Computed values

| crystal | symmetry | case | functional | result |
|---|---|---|---|---|
| NiCoHfSi₂ | #119 | +3% strain along the [001] axis, no transverse cell relaxation | MACE-MPA-0 (machine-learned potential) | energy difference ΔE with respect to the unstrained lattice 9.835 meV per atom; uniaxial tensile stress (negative in compression) 7.569 GPa |
| Cd₅S₂SeTe₂ | #160 | -1.5% uniaxial strain parallel to [0001] | Stillinger-Weber (force field) | energy difference ΔE with respect to the unstrained lattice 1.642 meV per atom; uniaxial tensile stress (negative in compression) -1.214 GPa |
| RuCo | C2/m | +0.75% uniaxial strain along [010] | MACE-MPA-0 (machine-learned potential) | energy difference ΔE with respect to the unstrained lattice 0.670 meV per atom; uniaxial tensile stress (negative in compression) 2.299 GPa |
| TaVO₄ | #119 | under biaxial strain of -2% in the (110) plane | MACE-MPA-0 (machine-learned potential) | energy difference ΔE with respect to the unstrained lattice 5.634 meV per atom; average of the two in-plane principal stresses (tension taken as positive) -3.508 GPa |
| Ni₆Pd | #148 | +2.25% shear, axes [11̄00] and [0001] | MACE-MPA-0 (machine-learned potential) | energy difference ΔE with respect to the unstrained lattice 1.321 meV per atom; τ_shear 1.635 GPa |
| AlGa₄InP₆ | #8 | under biaxial strain of +0.5% in the (100) plane | GFN1-xTB (tight binding) | energy difference ΔE with respect to the unstrained lattice 0.485 meV per atom; average of the two in-plane principal stresses (tension taken as positive) 0.690 GPa |
| RuMo | #187 | +1% uniaxial strain parallel to [112̄0] | MACE-MPA-0 (machine-learned potential) | energy difference ΔE with respect to the unstrained lattice 1.042 meV per atom; uniaxial tensile stress (negative in compression) 2.218 GPa |
| HgB₂TiO₆ | #148 | under biaxial strain of +1.5% in the (0001) plane | PBE | energy difference ΔE with respect to the unstrained lattice 4.089 meV per atom; average of the two in-plane principal stresses (tension taken as positive) 4.033 GPa |
| PtPd2NiSi4 | Pm | +2% biaxial strain in the (001) plane, other dimensions held | MACE-MPA-0 (machine-learned potential) | energy difference ΔE with respect to the unstrained lattice 10.97 meV per atom; average of the two in-plane principal stresses (tension taken as positive) 5.812 GPa |
| NbBiLi₂O₆ | #146 | +1.5% uniaxial strain parallel to [0001] | PBEsol | energy difference ΔE with respect to the unstrained lattice 1.238 meV per atom; uniaxial tensile stress (negative in compression) 2.680 GPa |
| TiZrBa₂O₆ | #99 | under biaxial strain of -2% in the (110) plane | PBEsol | energy difference ΔE with respect to the unstrained lattice 10.78 meV per atom; average of the two in-plane principal stresses (tension taken as positive) -6.609 GPa |
| SnTiHf₂S₈ | - | nanosheet, uniaxial strain ε_yy = +1.5%, y in-plane and ⊥ shortest lattice vector | PET-OMat-S+D3(BJ) (machine-learned potential) | energy difference ΔE with respect to the unstrained lattice 1.784 meV per atom; in-plane uniaxial stress (+ tensile, − compressive) 1.010 N/m |